Simulation summary

We ran WC on Cu3Au-type Pt3In and found that its average DOS within approximately ±0.4 eV of the Fermi level is 0.715 states/eV per atom.
When a neutral Cu vacancy in Nb2CuC [P63/mmc] (32-atom cell) is calculated with HSE06, the average DOS within approximately ±0.4 eV of the Fermi level is 0.497 states/eV per atom.
We ran PBEsol on the neutral Au vacancy (V_Au) (next to 8 Ag and 4 Au) in orthorhombic intermetallic Au5Ag4In2 [Pbam] (supercell of 44 atoms) and found that its average DOS within approximately ±0.4 eV of the Fermi level is 0.294 states/eV per atom.
When a neutral Ag vacancy (site 1 of 2) in Au4Ag3Al [P4/mmm] (32-atom cell) is calculated with r2SCAN, the average DOS within approximately ±0.4 eV of the Fermi level is 0.274 states/eV per atom.
When a neutral H interstitial in La6Ir2PtNi [R3] (30-atom cell) is calculated with r2SCAN+rVV10, the average DOS within approximately ±0.4 eV of the Fermi level is 0.710 states/eV per atom.
We ran PBEsol on a neutral Mn-on-Y antisite in BaYMnS4 [P21/m] (28-atom cell) and found that its average DOS within approximately ±0.4 eV of the Fermi level is 0.318 states/eV per atom, its spin polarization ratio near the Fermi energy is 83.94 %, its total spin moment ms of the cell is 20 μB and its maximum spin magnetic moment on a single atom is 4.032 μB.
We ran r2SCAN+SOC on Sb substituting for Sn in Ta5VSn2 [P-4m2] (1 in 8) and found that its average DOS within approximately ±0.4 eV of the Fermi level is 0.972 states/eV per atom.
When a neutral Al vacancy (next to 6 Al, 2 Pt and 6 Rh) in Rh5PtAl6 [Cmmm] (36-atom cell) is calculated with PBEsol, the average DOS within approximately ±0.4 eV of the Fermi level is 0.282 states/eV per atom.
We ran PBEsol on WRu3Ge2 [P4/mmm] and found that its average DOS within approximately ±0.4 eV of the Fermi level is 0.497 states/eV per atom.
When triclinic ZrTiTe6 (zirconium titanium telluride) [P-1] is calculated with r2SCAN+D3(BJ), the average DOS within approximately ±0.4 eV of the Fermi level is 0.306 states/eV per atom and the alloy formation enthalpy from the P21/m parent compounds ZrTe3 and TiTe3 is 9.532 meV per atom.
When a neutral interstitial Kr atom (Kr_i) in tetragonal intermetallic IrAl5 [I4/mcm] (supercell of 24 atoms) is calculated with r2SCAN, the average DOS within approximately ±0.4 eV of the Fermi level is 0.229 states/eV per atom.
When a neutral C interstitial in Pd2AuAgSn4 [P-3m1] (32-atom cell) is calculated with HSEsol, the average DOS within approximately ±0.4 eV of the Fermi level is 0.322 states/eV per atom.
When Fe substituting for Mn in Mn3Co8Si5 [Pm-3m] (1 in 6) is calculated with r2SCAN, the average DOS within approximately ±0.4 eV of the Fermi level is 0.210 states/eV per atom, the spin polarization ratio near the Fermi energy is 91.37 %, the total spin moment ms of the cell is 35 μB and the maximum spin magnetic moment on a single atom is 3.316 μB.
We ran HSE12 on the neutral Te vacancy (V_Te) in monoclinic ZrNbSe2Te2 [P2/m] (supercell of 24 atoms) and found that its average DOS within approximately ±0.4 eV of the Fermi level is 0.258 states/eV per atom.
We ran r2SCAN on Cd substituting for Ag in Sr3CaAg4 [P4/mmm] (1 in 16) and found that its average DOS within approximately ±0.4 eV of the Fermi level is 0.686 states/eV per atom.
We ran HSEsol on the neutral Ta vacancy (V_Ta) in tetragonal intermetallic TaNbIn [I4mm] (supercell of 27 atoms) and found that its average DOS within approximately ±0.4 eV of the Fermi level is 0.567 states/eV per atom.